RPBE predicts that phosphorus at a Σ = 27 (115)[1-10] symmetrical tilt boundary in an fcc copper bicrystal (areal solute density 1/1.00 nm⁻²) (remark: only its sign in r2SCAN was checked against measurements) has a Rice-Wang change in work of separation per solute atom, solute at its most stable site on either fracture surface (negative if embrittling) of -0.83 eV.

RPBE on r2SCAN geometries gives Bi on Os's site at the I2 stacking fault on (0001) in Os (P63/mmc) (remark: not checked against measurements; the reference site may not be converged) a segregation energy at the site closest to the fault plane (negative = bound) of -1.261 eV.

harmonic transition-state theory on optB88-vdW//rev-vdW-DF2 predicts that the reaction Hf(CH3)2Cp2* + H* → Hf(CH3)Cp2* + CH4* on Hf/N-terminated HfN(100) (remark: the same calculation in rev-vdW-DF2 missed its lab check on barriers; an adsorbed state has a lower form, perhaps behind a barrier; further bonds break past the saddle) has a lg(kf/s⁻¹) at 200 °C, site-normalised, unit coverages of -6.4, a lg(kf/s⁻¹) at 300 °C, site-normalised, unit coverages of -3.2 and a lg(kf/s⁻¹) at 400 °C, site-normalised, unit coverages of -0.9.

HSE06 ΔSCF predicts that a Si atom (bonded to 1 H at 1.42 Å and 3 N at 1.75 to 1.78 Å; bonded to the added H; 5.7 Å into the amorphous Si3N4 from the interface at the metal face (0001) of Al0.25Ga0.75N) at interstitial H (charge -1; 5.4 Å into the amorphous Si3N4 from the interface at the N face (000-1) of Al0.25Ga0.75N) in a stack of Si3N4 on the polar faces of Al0.25Ga0.75N (remark: atoms' shifts narrowly missed their lab check; one small model of the interface; includes a wider rearrangement of the stack; the frozen core made Si's shifts 12% too large in test molecules) has a Si 2p chemical shift from the average binding energy in the bulk-like region of the amorphous Si3N4 in the absence of the defect of -1.08 eV.

rev-vdW-DF2 predicts that CH3 adsorbed on Rh(111) precovered with 2.5 Me-amd per nm² (1.57 nm² cell, Me-amd: N,N'-dimethylacetamidinate) (remark: this method missed its lab check on clean surfaces) has an E_ads (negative if bound) of -2.07 eV.

DFT-PBEsol gives the band of the Ga-O stretch of OH bonded to Ga (mixed with the bend of OH bonded to two Zn; the lower in wavenumber of 2 such; one mode per cell) at the reacting site before the step O-HfCl3* + H2O → O-HfCl2(OH)* + HCl (earlier: HfCl4 binds at O-H and loses Cl as HCl) on amorphous InGaZnO4 with 6.9 OH per nm² (1.2 nm² cell) (remark: not checked against measurements; one small patch, and a learned potential made the glass; other bonds also changed, which the equation doesn't show) an IIR per cell (E ⊥ surface) of 4.1 km/mol.

r2SCAN+rVV10 predicts that yttrium- and chlorine-doped tetragonal ZrO2 (space group P42/nmc) with Y on 6.25% of the cation sites and Cl on 3.12% of the anion sites (fully relaxed, single Zr30Y2O62Cl2 SQS) (remark: not checked against measurements; the tetragonal cell is distorted, and is tetragonal only on average) has a VRH bulk modulus of 175 GPa and a Hill shear modulus, GH of 48 GPa.

r2SCAN+rVV10 predicts that the band of the umbrella of SiH3 bonded to Si (one mode per cell) at the reacting site after the step Si2H6(g) → Si2H5* + H* (at two neighbouring top atoms (bare Si and bare Si)) on (111)-oriented silicon with hydrogen surface termination outside the reaction site (simulation cell of 1.2 nm²) (remark: the product may have lower forms) has a harmonic frequency of 866 cm-1 and a harmonic wavenumber after deuteration (H → D) of 640 cm-1.

r2SCAN+rVV10 predicts that the band of the Mo-O stretch of O bonded to Mo (one mode per cell) at the reacting site after the step O-H* + MoO2Cl2 → O-MoO2Cl* + HCl on hydroxylated monoclinic ZrO2(001), with 7.5 bridging OH per nm² (1.1 nm² cell) (remark: the product may have lower forms) has an average bond length for the stretching mode of 1.689 Å and a k∥ (Cartesian, interatomic, along the bond) of 47.1 eV/Å².

HSE06 (partly with r2SCAN force constants) + T-matrix and Boltzmann transport predicts that a S atom occupying an O lattice site in α-Ga2O3 (R-3c, #167) (charge state 0, defect concentration 1×10²⁰ cm⁻³, orientational average) (remark: the same calculation in r2SCAN missed its lab check) has a κL (300 K, boundary MFP 20 nm) of 5.21 W m-1 K-1, a κL (300 K, boundary MFP 100 nm) of 7.71 W m-1 K-1 and a κL (300 K, boundary MFP 1000 nm) of 11.1 W m-1 K-1.

RPBE on r2SCAN geometries predicts that the recoil ejection of Hf from the surface of m-HfO2(-111) bearing 2.3 nm⁻² terminal and 2.3 nm⁻² bridging OH, then with Br substituted for OH at 0.8 nm⁻² (outward kick perpendicular to the surface on the Hf atom (6 Hf-O plus 1 Hf-Br surface bonds, 2.12 Å below the top atom), 1.31 nm² supercell at 0 K) (remark: not checked against measurements) has a neutral Hf removal energy at frozen geometry of 22.32 eV.

r2SCAN+rVV10 predicts that an F atom (in F3S; bonded to S; F-S 1.56 Å; one of 2 alike) of reacted SF6 (split into F3S (on N), F (on N) and 2 × F (on Ga)) on GaN(10-10) (clean surface) (adsorbed at a surface density of 1.01 × 10¹⁴ per cm²) (remark: other products may be lower) has a vertical position with respect to the top non-H surface atom prior to adsorption of 2.1 Å.

rev-vdW-DF2 predicts that an ordered monolayer of the carboxylic acid C19H38O2 (R-COOH → RCOO* + ½ H2, R = octadecyl) on Co(0001) (clean surface) (packing density 4.76 molecules/nm², 1 per supercell) has a n(gauche) for the tail bonds of 0 per cell, an average number of molecule–surface bonds of 2 per molecule and an average O–Co bond length (molecule–surface) of 1.97 Å.

rev-vdW-DF2 predicts that the reaction AlH(CH3)2* → AlH(CH3)* + CH3* on Al-terminated RuAl(100) precovered with 11.2 CO per nm² (1.07 nm² cell) (remark: this method missed its lab check on clean surfaces' barriers; the layer rearranges into a higher form than its reference, and a lower one may exist; the barrier may be too low, as DFT didn't follow the whole path; it binds differently on the clean surface) has an ETS(covered) − ETS(clean), both relative to the gas phase of 2.99 eV.

DFT-r2SCAN predicts that the 11 non-hydroxyl O atoms (those within 4 Å of the defect) at interstitial H (charge +1; as a hydroxyl; nearest metals Ga at 2.3 Å, Zn at 2.5 Å, In at 2.6 Å, Ga at 3.0 Å and In at 3.2 Å) in amorphous In-Ga-Zn oxide (In:Ga:Zn = 2:3:1) (remark: not checked against measurements; a learned potential made the glass; without the cell's charged background, about 0.2 eV higher per unit of positive charge) has an average initial-state O 1s BE shift vs. the same atoms in the defect-free cell of 0.14 eV.

HSE06 on r2SCAN+rVV10 geometries gives a CuInP2S6-type monolayer of CuYP2Se6 (in a form with no polar shift, on the polar form's lattice) (remark: not checked against measurements) an E_rel (reference: polar phase) of 56.81 meV per 10-atom cell.